Relaxed structures from a DFT study of La on Zr's site next to Y on Zr's site in ZrO2 (P21/c)

They can include metastable forms, forms that only their symmetry keeps from distorting, and reference structures, such as a clean host or a free molecule. Many lattices were held, and may come from another functional. Learned potentials proposed many of the starting structures, and made any amorphous part.

A supercell with the defect (1 La, 96 O, 1 Y and 46 Zr atoms, charge -1, net moment 1 μB), relaxed in HSE06:
144
Lattice="-4.2917 -10.4497 -5.2508 4.2917 -10.4497 5.2508 -11.1685 5.2249 5.2802" pbc="T T T"
Zr -3.362 -10.175 -3.692
O -4.96 -9.116 -2.715
O -4.502 -6.593 -2.511
O -4.498 -11.804 -2.446
O -2.581 -4.536 -1.868
O -2.597 -14.78 -1.825
O -7.787 -9.559 -1.799
O -2.615 -9.552 -1.836
Zr -6.073 -10.665 -1.506
Zr -6.042 -5.426 -1.522
Zr -3.811 -13.305 -1.061
Zr -3.828 -8.054 -1.082
Zr -8.966 -8.044 -1.076
O -2.082 -17.418 -0.806
O -7.248 -12.19 -0.807
O -2.123 -12.158 -0.788
O -12.422 -6.958 -0.786
O -2.079 -7.003 -0.804
O -7.248 -6.936 -0.786
O -1.584 -1.901 -0.707
O -0.224 -14.399 -0.156
O -5.401 -14.404 -0.091
O -10.532 -9.179 -0.108
O -5.409 -9.18 -0.109
O -0.225 -9.207 -0.125
O -0.186 -4.053 -0.069
O -10.521 -3.969 -0.107
O -0.146 -19.549 -0.032
O -5.443 -4.002 -0.036
O -4.951 -11.715 0.139
O -10.086 -6.496 0.136
O -4.903 -6.508 0.123
O -3.07 -13.964 0.804
O -8.215 -8.701 0.821
O -3.081 -8.736 0.801
O -13.288 -3.528 0.819
O -8.232 -3.477 0.834
O -3.002 -3.513 0.997
Zr -1.338 -18.063 1.106
Zr -6.497 -12.841 1.12
Zr -1.361 -12.834 1.084
Zr -11.659 -7.627 1.109
Zr -6.492 -7.604 1.106
Zr -1.363 -7.611 1.108
Zr -11.593 -2.408 1.122
Zr -6.497 -2.387 1.114
Zr -1.301 -2.454 1.277
Zr 0.936 -15.485 1.512
Zr -9.397 -10.218 1.546
Zr -4.282 -10.23 1.531
Zr 0.857 -10.226 1.504
Zr -9.395 -5.009 1.544
Zr 0.927 -5.039 1.533
Zr -4.257 0.251 1.545
Zr -4.257 -15.46 1.555
Zr -4.264 -4.999 1.557
O -2.549 -16.572 1.837
O -2.642 -11.373 1.837
O -7.675 -11.314 1.826
O -7.679 -6.101 1.838
O -7.685 -0.875 1.847
O -2.525 -0.878 1.813
O -12.855 -6.132 1.859
O -2.539 -6.125 1.855
O -0.699 -14.383 2.417
O -5.814 -14.325 2.529
O -10.96 -9.095 2.515
O -5.842 -9.09 2.524
O -0.752 -9.059 2.492
O -10.956 -3.898 2.536
O -5.82 -3.868 2.547
O -5.817 1.351 2.523
O -0.344 -11.659 2.603
O -0.626 -3.923 2.58
O -5.355 -17.02 2.769
O -10.484 -11.752 2.778
O -5.377 -11.791 2.767
O -10.509 -6.57 2.752
O -5.36 -6.565 2.75
O -0.197 -6.555 2.762
O -10.467 -1.371 2.771
O -5.358 -1.341 2.773
O -3.486 -14.786 3.443
O -8.639 -9.564 3.445
O -3.535 -9.553 3.44
O 1.491 -9.606 3.429
O -8.642 0.891 3.445
O -8.64 -14.804 3.458
O -8.639 -4.35 3.453
O -3.521 -4.385 3.502
Zr -6.917 -10.655 3.742
Zr -1.828 -10.624 3.716
Zr -12.063 -5.46 3.742
Zr -6.921 -5.441 3.745
Zr -12.046 -0.274 3.746
Zr -6.922 -0.218 3.738
Zr -6.931 -15.902 3.75
Zr -12.06 -10.667 3.759
Zr -1.786 -5.458 3.759
La 0.587 -13.17 4.112
Zr 0.448 -8.046 4.149
Zr -9.785 -13.251 4.186
Zr -4.673 -13.278 4.163
Zr -9.832 -8.057 4.171
Zr -4.704 -8.042 4.173
Zr -9.818 -2.849 4.194
Zr -4.683 -2.835 4.169
Zr -9.868 2.369 4.166
O -8.075 -12.183 4.454
O -2.964 -12.182 4.456
O -8.104 -6.958 4.465
O -2.971 -6.965 4.469
O -8.105 -1.725 4.468
O -1.116 -9.119 5.134
O -6.243 -3.958 5.147
O -6.249 -9.177 5.157
O -10.926 -11.708 5.394
O -5.765 -11.709 5.387
O -0.734 -11.593 5.421
O -10.949 -6.512 5.351
O -5.787 -6.483 5.363
O -0.65 -6.475 5.391
O -10.918 -1.332 5.42
O -5.779 -1.259 5.389
O -10.896 3.878 5.476
O -9.069 -8.745 6.073
O -3.929 -8.715 6.074
O 1.235 -8.72 6.059
O -9.043 -3.509 6.091
O -3.922 -3.473 6.08
O -9.055 1.701 6.07
Zr -7.361 -7.601 6.382
Zr -2.203 -7.619 6.363
Zr -7.33 -2.373 6.36
Zr -5.108 -10.224 6.8
Zr -5.085 -5.011 6.785
O -8.498 -11.392 7.055
O -8.65 -6.193 7.074
O -3.358 -6.082 7.076
O -8.523 -0.893 7.104
O -6.58 -3.788 7.741
O -6.69 -9.128 7.792
O -6.14 -6.601 7.943
Y -7.73 -5.284 8.937
